We ran r2SCAN+rVV10 on r2SCAN geometries on a single interstitial Na atom in a-Zn$_2$SiO$_4$ (q = +1, midgap Fermi level, mean over the most stable site in each supercell) (remark: not checked against measurements; a learned potential made the glass; the glass settled further in some cells) and found that its E$_{sol}$ vs. bulk Na is -3.13 eV and its incorporation energy relative to an isolated Na atom is -4.26 eV.

We ran rev-vdW-DF2 on the band of the antisymmetric Si-O stretch of O bonded to two Si (one mode per cell) at the reacting site after the step O-H* + SiHCl3 → O-SiHCl2* + HCl on a-SiO$_2$ with 4.1 surface OH sites per nm² (in-plane cell area of 1.5 nm²) (remark: such values missed their lab check in r2SCAN+rVV10; one small patch, and a learned potential made the glass; the product may have lower forms) and found that its ω$_{harm}$ is 1103 1/cm.

When randomly placed W vacancies in WC (P-6m2) (11.8 per 100 lattice sites, or 24% of the W sites, atoms at rest, averaged over directions) is calculated with r2SCAN + Kubo-Greenwood on PBEsol geometries (remark: not checked against measurements; some light atoms bonded to each other; not fully relaxed), the electrical resistivity in the T → 0 limit is 291 micro-ohm cm and the residual resistivity per unit defect concentration is 25 μΩ cm per % of sites.

We ran RPBE//rev-vdW-DF2 on the reaction Cu(iPr-amd)* → Cu(CH3CH(CH2)NC(CH3)NCH(CH3)CH3)* + H* on Al-terminated θ-CuAl2(001) precovered with 3.8 CH3 per nm² (1.83 nm² cell, iPr-amd: N,N'-diisopropylacetamidinate) (remark: the surface itself rearranges; the layer rearranges into a lower form than its reference; the search may have missed a lower arrangement of the layer) and found that its transition-state energy relative to the adsorbed reactant is 1.77 eV.

We ran r2SCAN+rVV10 on the band of the symmetric Si-C stretch of CH3 bonded to Si (one mode per cell) at the reacting site after the step O-H* + SiMe3(NMe2) → O-SiMe3* + HNMe2 on hydroxylated MgO(111), with 13.1 bridging OH per nm² (0.9 nm² cell) (remark: not checked against measurements; the product may have lower forms) and found that its I$_{IR}$ per cell (E ⊥ surface) is 2.2 km/mol.

When N on O's site next to interstitial Cu in alpha-Al2O3 (R-3c) (in its lowest form at each charge) is calculated with DD-r2SCAN (remark: not checked against measurements), the relaxation volume at charge +2, Fermi level at the top of the valence band is 12.8 Å³ and the ΔV$_{rel}$ (q = +2, E$_F$ = E$_C$) is 28.9 Å³.

We ran ωB97M-V/C-PCM//B3LYP-D4 with no outer waters on the aqueous equilibrium [Fe(H2O)6]³⁺ + C6H5O7³⁻ ⇌ [Fe(C6H5O7)(H2O)3] + 3 H2O (ligand, in any protonation state: citrate) (remark: the same calculation in ωB97M-V/SMD missed its lab check) and found that its log10 of the association constant at 25 °C is 59.2.

When a Sb$_\text{Si}$ center in zinc-blende SiGe (ordered alloy, charge state +1) is calculated with r2SCAN meta-GGA (remark: such values missed their lab check; one k-point can split like atoms by about 0.3 eV), the initial-state Ge 2p core-level binding-energy shift relative to the perfect crystal, averaged over 4 atoms 2.6 Å from the defect center is 0.57 eV.